Formula  Space group  System  Theory  Remark  Result
hydroxylated α-cristobalite SiO2(101) (single silanols, 4.9 OH/nm²)  -  those unreacted O-H bonds that were held in place (4 per cell) around the step Hf-O-H* + SiCl4 → Hf-O-SiCl3* + HCl (earlier: HfCl4 binds at O-H and loses Cl as HCl, then H2O replaces the grafted group's Cl with OH, releasing HCl (three times)), 1.6 nm² surface cell  finite-field PBEsol  not checked against measurements; another conformer than in r2SCAN+rVV10; each bond is taken as a local mode  total IR absorption intensity of these bonds' stretches in the step's initial state (E-field along the surface normal) 32 km/mol
step in which adsorbed N2H4 and adsorbed Br react to give adsorbed NH2NH and adsorbed HBr on Hf/N-terminated HfN(100)  -  -  RPBE//rev-vdW-DF2  freeing the products takes more than this barrier; the path's real top is probably higher; probably too high; only an estimate, as no saddle converged; a reactant or product has no intact minimum  Ea relative to separately adsorbed reactants 1.76 eV
a free-standing (101) film of 6 cation layers cut from tetragonal (P42/nmc) HfO2  -  indexed on a 3.6 × 3.6 × 5.2 Å cell, with 2 H2O taken up on each face, doped with 2 Gd for Hf and 1 O vacancy per 45 Å² cell, dopants in the second cation layer at the face with the lower vacuum level before doping  PBEsol on r²SCAN+rVV10 geometries  the same calculation in r2SCAN+rVV10 missed its lab check; the doped film is only metastable with the dopants in the middle  E_seg relative to the slab center (negative favors segregation) 0.034 eV per Gd
an antiparallel bilayer of CdCl2 on ZrSe2 in AbC BaC stacking  -  sites lettered from the bottom, anions in capitals, strained to a common lattice  r²SCAN+rVV10  not checked against measurements  theoretical E_gap 0.9 eV
hydroxyl-terminated monoclinic HfO2(-111) with 2.3 terminal and 2.3 bridged OH per nm²  -  band of the Hf-O stretch of OH bonded to two Hf (the lower in wavenumber of 2 such; one mode per cell) at the reacting site after the step O-H* + HfBr4 → O-HfBr3* + HBr, 1.3 nm² surface cell  r²SCAN+rVV10  the product may have lower forms  ⟨d⟩ of the stretching bonds 2.142 Å; bond-parallel Cartesian force constant k∥ between the two bonded atoms 6.5 eV/Å²
the reaction AlH(CH3)2* → AlH(CH3)* + CH3* on Al/Ru-terminated RuAl(110)  -  -  harmonic transition-state theory on optB88-vdW//rev-vdW-DF2  the same calculation in rev-vdW-DF2 missed its lab check on barriers; it probably has a faster way to split; the saddle is mainly another motion than the bond's breaking  log10 of the rate constant of the forward reaction in s⁻¹ at 200 °C 12.0; log10 of the rate constant of the forward reaction in s⁻¹ at 300 °C 12.1; log10 of the rate constant of the forward reaction in s⁻¹ at 400 °C 12.2; 300 °C reverse rate constant per site at unit coverages, log10(k/s⁻¹) 9.0; log10 of the reactive sticking coefficient at 300 °C 0.0
non-crystalline Ga-Zn oxide of metal composition Ga:Zn = 1:1  -  O atom (bonded to 2 Ga and 1 Zn; 3.24 Å from the defect) at an O vacancy (charge +2; the missing O was bonded to 2 Ga and 2 Zn; nearest metals Ga at 1.9 Å, Zn at 2.2 Å, Zn at 2.3 Å, Ga at 3.3 Å and Zn at 3.6 Å)  r2SCAN meta-GGA  not checked against measurements; a learned potential made the glass; includes a lasting rearrangement of the glass; without the cell's charged background, about 0.2 eV higher per unit of positive charge; with the core hole its sign may differ  initial-state ΔBE(O 1s) vs. the O mean in the defect-free film -0.52 eV; initial-state chemical shift of the O 1s XPS binding energy from the same atom's defect-free value -0.64 eV
initially adsorbate-free TiN(100) slab with Cl added at an areal density of 16.8 nm⁻²  -  recoil ejection of TiCl3 from the surface, TiCl3 launched as a whole with 2.662 eV along the outward normal, its Ti having 3 bonds to surface Cl and lying 1.69 Å below the outermost atom, 0.71 nm² surface cell, T = 0 K, single trajectory  r²SCAN molecular dynamics  may be off, as the trajectory didn't conserve energy well  maximum pull-back force F_max(TiCl3) 2.11 eV/Å; vertical displacement of TiCl3 at maximum force 0.610 Å; angle of departure from the surface normal as the recoiling TiCl3 comes clear 30 °; parallel kinetic energy E∥ of TiCl3 on clearing the surface 0.07 eV; rovibrational kinetic energy of TiCl3 as it clears the surface 0.20 eV; substrate kinetic energy as TiCl3 escapes from the surface 0.35 eV
diamond cubic Si  -  substitutional Te neighboring substitutional Bi, lowest-energy structure taken separately for each charge  r2SCAN meta-GGA  the pair may not be bound  relaxation volume in charge state +3 with the Fermi level at the valence band maximum 29.9 Å^3; relaxation volume for q = +3, EF at the CBM 21.4 Å^3; strain derivative of the defect formation energy, dE_f/dε, for biaxial tension in the (001) plane, q = +3, EF at the VBM -229 meV/%; strain derivative of the defect formation energy for uniaxial stress along [110] (tensile strain positive), charge state +3, EF at the VBM, minimum over defect orientations -115 meV/%; formation energy change per unit tensile strain under [110] uniaxial stress, highest value over orientations, q = +3, EF at the valence band maximum -100 meV/%
pristine GaN (10-10) facet  -  O atom (bonded to C, and to Ga of the surface) of intact adsorbed Mo(CO)6, adsorbed at a surface density of 1.01 × 10¹⁴ per cm²  HSE06 ΔSCF on r²SCAN+rVV10 geometries  not checked against measurements  core-level O 1s binding-energy shift relative to O bonded to C in gaseous hexacarbonylmolybdenum -2.98 eV
C-substituted AlN (P63mc, Al-site dopant fraction 2.78%, dopant concentration 1.3×10²¹ cm⁻³)  -  supercell with periodic neutral dopants, lattice constants from r2SCAN for the undoped host, m site, no spin-orbit  HSE06 on r²SCAN geometries  not checked against measurements; the conduction band edge is ill-defined  doping-induced shift of the lowest sublevel of the split Ec (minority spin, ↓) -0.260 eV; spectral weight of the lowest level of the split conduction band edge (minority spin) 32 %; shift of the second-lowest minority-spin CBM-derived level upon doping -0.043 eV; minority-spin spectral weight carried by the second-lowest level arising from the splitting of the conduction band minimum (CBM) 56 %
the gas-phase protolysis Si(CH3)2(NH2)2 + NH3 → Si(CH3)(NH2)3 + CH4  -  -  transition-state theory with Eckart tunneling on ωB97M-V//ωB97X-D3(BJ)  this method missed its lab check on rates  log10 P_rxn (per collision, T = 100 °C, high-pressure limit) -29.8; log10 P_rxn (per collision, T = 200 °C, high-pressure limit) -24.7; log10 P_rxn (per collision, T = 300 °C, high-pressure limit) -21.3; log10 P_rxn (per collision, T = 400 °C, high-pressure limit) -18.9
GaF3(01-12) at its sixfold site  -  reaction Ga* + 3 F* + 2 Hacac(g) → Ga vacancy + GaF(acac)2(g) + 2 HF(g) at a top Ga atom (originally bonded to 6 F), 2.01 nm² cell  HSE06-D3(BJ)//r²SCAN+rVV10  r2SCAN+rVV10 missed its lab check on which materials etch  net reaction energy per atom removed 3.05 eV
ZrCl4 on fluorinated α-Al2O3(0001) with 5.1 nm⁻² terminal F and 5.1 nm⁻² bridging F  -  adsorbed as the whole molecule, 0.73 per square nanometre  rev-vdW-DF2//r²SCAN+rVV10  not checked against measurements  ΔE_ads (negative means binding) -0.93 eV
clean Pd(111) surface  -  surface Pd atom (bonded to 9 Pd, and to O of the adsorbate; level with the adsorbate-free surface's top heavy atom; one of 6 alike) beside reacted O3 (split into O2 (on Pd) and O (on Pd)), adsorbed at a surface density of 0.95 × 10¹⁴ per cm²  PBEsol ΔSCF on r²SCAN+rVV10 geometries  other products may be lower  Pd 3d5/2 binding energy (referenced to the Fermi level, calibrated to one measured line) 335.43 eV; Pd 3d5/2 chemical shift referenced to the substrate's own Pd 3d5/2 line 0.34 eV
non-crystalline In2O3  -  O atom (of a hydroxyl; neighbours In at 2.22 Å (which has 6 O), In at 2.25 Å (6 O), In at 2.27 Å (6 O); H at 0.985 Å; 0.98 Å from the defect) at interstitial H (charge +1; as a hydroxyl; nearest metals In at 2.4 Å, In at 2.7 Å, In at 2.8 Å, In at 2.9 Å and In at 3.7 Å)  r²SCAN with a full core hole  such values missed their lab check; a learned potential made the glass  chemical shift of the O K absorption edge onset vs. the same atom with the defect absent 2.18 eV; O K-edge XAS centroid shift vs. the same atom in the defect-free structure 0.87 eV
bimolecular gas-phase abstraction step NH2 + SiH(CH3)3 → NH3 + Si(CH3)3  -  -  ωB97M-V//ωB97X-D3(BJ)  this method missed its lab check on activation energies  ΔH‡ (298 K, doublet path, vs. separated reactants) 18.6 kJ mol⁻¹
InAlP2 in the P-4m2 structure with 3.12% substitution of In by Si (3.4×10²⁰ cm⁻³)  -  chemically ordered alloy, periodic neutral impurities, r2SCAN lattice of the undoped host, spin-orbit coupling neglected  LAK on r²SCAN geometries  not checked against measurements  VBM shift upon doping, with host-core alignment -0.017 eV; band-unfolding weight of the VBM state 97 %; Si character of the VBM 0.1 %; conduction-band shift ΔEc relative to the undoped crystal, aligned at the host cores -0.076 eV; retained spectral weight at the conduction band minimum (CBM) 89 %; Si character of the CBM 4.9 %
P42/mnm SnO2 with [Se_Sn] = 1.1×10²¹ cm⁻³ (4.17% of Sn sites)  -  without spin-orbit coupling, periodic arrangement of neutral dopant atoms, undoped bulk r2SCAN cell dimensions  TASK on r²SCAN geometries  not checked against measurements  VBM shift upon doping, with host-core alignment 0.011 eV; band-unfolding weight of the VBM state 100 %; Se character of the VBM 0.0 %
gaseous CoCl(CO)3  -  name: tricarbonylchlorocobalt  ωB97M-V//ωB97X-D3(BJ)  not checked against measurements; unsure, as CCSD(T) disagrees; a ground state's spin is unsure  electron affinity (adiabatic) 1.68 eV
clean Cu(100) surface  -  Mo atom (bonded to 6 C) of intact adsorbed Mo(CO)6, adsorbed at a surface density of 0.99 × 10¹⁴ per cm²  RPBE ΔSCF on r²SCAN+rVV10 geometries  not checked against measurements; at best metastable, as a reacted form is lower; less sure for a transition metal in a compound  Mo 3d5/2 core-level shift vs. Mo bonded to 6 C in gaseous molybdenum hexacarbonyl (adsorbate-free surface work function added) -1.89 eV
aqueous-phase reaction Ge(H2PO4)2(OH)2(H2O) + H2O → Ge(H2PO4)2(OH)3(H2O)⁻ + H⁺  -  ligand, in any protonation state: phosphate  PBE0-D3(BJ)/SMD//B3LYP-D4 with 12 explicit outer waters  the same calculation in ωB97M-V/SMD missed its lab check; the method's mean absolute error on like measurements is 2.2 log units; a species may have a lower form  pKa value at 25 °C 1.6
Re  P6_3/mmc, #194  freestanding 0.46-nm-diameter nanowire oriented along the [0001] direction, 5-atom repeat unit  r2SCAN meta-GGA  this method missed its lab check on elements' work functions; the relaxation wasn't fully converged; magnetic here, unlike the bulk, perhaps spuriously; counted from a Fermi level inside its gap  WF 4.16 eV
bond cleavage in Ta(CH3O)(NH3)* yielding Ta(CH3O)(NH2)* + H* on ε-TaN(10-11) terminated by N atoms  -  -  r²SCAN+rVV10//rev-vdW-DF2  the same calculation in rev-vdW-DF2 missed its lab check  ETS − EIS, with the adsorbed reactant as initial state 0.55 eV